Simulation summary

PET-OMat-S (machine-learned potential) predicts that Ga$_4$AlIn$_5$P$_4$Sb$_6$ (space group Cm) has a Voigt–Reuss–Hill shear modulus of 27.20 GPa, a VRH Young's modulus of 68.63 GPa, a Γ-point frequency of the computational cell's topmost phonon branch of 328.5 cm⁻¹, an enthalpy of mixing ΔH$_{mix}$ from the R3m end members Ga$_2$Al$_3$P$_2$Sb$_3$ and Ga$_2$In$_3$P$_2$Sb$_3$ of -0.817 meV atom⁻¹, a polycrystalline Poisson's ratio ν (Hill average) of 0.262 and a H$_V$ (empirical estimate) of 4.107 GPa.
DFT-LDA gives O substituting for B in FeNiB (space group Pnma) (1 in 8) a DOS within ~0.4 eV of E$_F$ of 0.728 states/eV per atom, a spin polarization around the Fermi energy of -44.95 %, a M$_{tot}$ per cell of 19.11 μB and a largest single-site spin moment (m$_{max}$) of 2.314 μB.
HSE06 hybrid DFT predicts that the (11-20) surface plane of SrMg$_2$F$_6$ (space group P-31m) (7.9 Å thick) has a computed minimum direct band gap of 8.111 eV.
r2SCAN meta-GGA gives Cs$_4$IrS$_2$O$_2$ (space group P-1) a polycrystalline transverse sound velocity of 1.181 km/s and a θ$_D$ from elastic constants of 127.0 K.
GGA-PBEsol gives the (110) surface plane of MgS$_2$ (space group Pa-3) (8.6 Å thick) an electron affinity χ of 3.46 eV.
r2SCAN meta-GGA predicts that a neutral vacancy on the In sublattice (site 2 of 4) in In$_2$AlN$_3$ (space group Cm) (calculated in a cell of 36 atoms) has a M$_{tot}$ per cell of 3.001 μB.
r2SCAN meta-GGA predicts that a neutral vacancy on the Ti sublattice (site 1 of 2) in TiTaC (space group R3m) (24-atom supercell, referenced to the pure elements) has a formation energy of 4.15 eV.
HISS gives a neutral vacancy on the Mg sublattice in MgCu$_2$O$_4$ (space group I4$_1$/amd) (calculated in a cell of 28 atoms) a computed energy gap between occupied and unoccupied states of 1.086 eV, a M$_{tot}$ per cell of 2 μB and a largest single-site spin moment (m$_{max}$) of 0.474 μB.
GGA-PBEsol gives a (100) surface slab of YIr$_2$P$_2$ (~8 Å thick, indexed on the ordered crystal's axes, outermost Ir replaced by Rh) a workfunction of 4.24 eV.
r2SCAN+D3(BJ) gives a 2D sheet of SbInSeTe$_2$ (space group R3m) (thickness 1 layer) a ⟨d$_{NN}$⟩ of 2.923 angstrom, a vertical height h between the lowest and highest atoms of 6.787 angstrom and a unit-cell parameter a of 4.182 angstrom.
r2SCAN+D3(BJ) gives ZnGePAs (space group Cc) a mean atomic volume of 20.8 Å3/atom.
HSE06 hybrid DFT gives the (001) surface plane of Ta$_6$Mo$_5$Co (space group Immm) (6.7 Å thick) a computed band-gap energy of 0.00 eV.
BEEF-vdW predicts that the (110) surface plane of Mg$_3$Zn$_2$Sn (space group P4/mmm) (9.4 Å thick) (remark: doubtful: it includes the strain energy of another functional's geometry) has a surface energy σ of 0.62 J m-2.
GAM gives Ca$_4$MgAg (space group P4/mmm) (remark: doubtful: it includes the strain energy of another functional's geometry) a ΔE$_f$ of -0.04 eV per atom.
r2SCAN meta-GGA gives Ca substituting for La in Mg$_{10}$LaPd$_2$ (space group Fmmm) (1 of 4 replaced) a unit-cell parameter a of 5.739 angstrom, a cell length b of 13.75 angstrom, a cell parameter along the c axis of 14.43 angstrom, an average distance from the dopant site to its 20 nearest neighbors of 3.660 angstrom and a relative change in volume per atom of -0.076 %.
GGA-PBEsol gives the (11-20) surface of SrPdNiZn (space group R3m) (4.3 Å film) a surface energy σ of 1.15 J m-2.
HSE06 hybrid DFT gives the (101) surface plane of Hf$_3$Fe$_2$In (space group P4/mmm) (11.7 Å thick) a DOS within ~0.2 eV of E$_F$ of 0.402 states/eV per atom.
HSE06 hybrid DFT gives a neutral Si vacancy (next to 4 Mo, 6 Si, 1 Ta and 1 Ti) in TiMo2TaSi4 (space group Pmm2) (32-atom cell) a DOS within ~0.4 eV of E$_F$ of 0.387 states/eV per atom.
GGA-PBEsol predicts that the (110) surface plane of RhNi$_4$ (space group I4/mmm) (3.6 Å thick) (remark: doubtful) has a net magnetic moment μ of 0.79 Bohr magnetons per atom.
WC predicts that a neutral vacancy on the O sublattice (site 2 of 6) in Zr$_3$HfO$_8$ (space group Pmm2) (24-atom supercell, referenced to the pure elements) (remark: doubtful: it includes the strain energy of another functional's geometry) has a formation energy of 6.26 eV.
DFT-LDA gives the (110) surface plane of Ta$_3$WMn$_2$ (space group P4/mmm) (8.7 Å thick) (remark: doubtful: it includes the strain energy of another functional's geometry) a surface energy σ of 3.38 J m-2.
GGA-PBEsol predicts that the (100) surface plane of La$_6$CN$_2$ (space group P-1) (10.7 Å thick) has a DOS within ~0.2 eV of E$_F$ of 0.979 states/eV per atom.
GGA-PBEsol gives In substituting for Si (site 2 of 2) in Pt$_4$Ni$_2$GeSi$_2$ (space group Pm) (1 of 8 replaced) a DOS within ~0.4 eV of E$_F$ of 0.317 states/eV per atom.
GGA-PBEsol gives Sr$_2$PbC$_3$O$_9$ (space group C2) a ΔE$_f$ of -2.03 eV per atom.
r2SCAN meta-GGA predicts that Mn substituting for Co (site 1 of 3) in Co$_3$NiCu$_4$ (space group P3m1) (dopant: Mn, 16.7%) has a unit-cell parameter a of 2.506 angstrom, a cell parameter along the c axis of 16.73 angstrom, an average distance from the dopant site to its 12 nearest neighbors of 2.534 angstrom and a relative change in volume per atom of 1.788 %.
vdW-DF-cx gives Sc$_2$ZrS$_3$ (space group P6$_3$/mmc) a DOS within ~0.4 eV of E$_F$ of 0.476 states/eV per atom.
GGA-PBEsol gives the (110) surface of RuWO5 (space group Pmma) (4.0 Å film) a DOS within ~0.2 eV of E$_F$ of 0.419 states/eV per atom.
evGW@r2SCAN gives MgBi$_2$F$_{12}$ (space group P-1) a computed energy gap between occupied and unoccupied states of 7.488 eV.
PBEsol+D3 gives C substituting for Se in wurtzite MgSe (space group P63mc) (1 in 24) a M$_{tot}$ per cell of 2 μB.
GGA-PBEsol predicts that a neutral vacancy on the Ge sublattice in HfCuGeSi (space group P4/nmm) (calculated in a cell of 32 atoms) has a DOS within ~0.4 eV of E$_F$ of 0.379 states/eV per atom.
r2SCAN meta-GGA predicts that WRuPdSi$_3$ (space group Pmm2) has a computed band-gap energy of 0.00 eV.
vdW-DF-C09 predicts that Y substituting for Ba in Ba$_6$IrPt$_2$ (space group R-3) (1 of 24 replaced) has a DOS within ~0.4 eV of E$_F$ of 0.615 states/eV per atom.